Calculated properties

The initial uptake of MoOCl4 with no inhibitor on bare Mo(110) versus amorphous Si2N2O with 1.7 NH2, 3.4 OH and 3.4 NH per nm² (precursor pressure of 10 Pa) was studied in transition-state theory on rev-vdW-DF2//r2SCAN+rVV10 (no better than guessing on published processes) (remark: this method missed its lab check on sticking probabilities; first steps on ideal surfaces, not a film's selectivity; one patch of a glass that a learned potential made; the slab has a lower form; this approach missed its lab check on selectivity; uptake on Mo(110) may be too high), where its base-10 logarithm of the uptake rate on Mo(110) relative to Si₂N₂O at 250 °C equals 0.3, its base-10 logarithm of the uptake rate on Mo(110) relative to Si₂N₂O at 400 °C equals 1.2 and its base-10 logarithm of the uptake rate on Mo(110) relative to Si₂N₂O at 550 °C equals 1.9.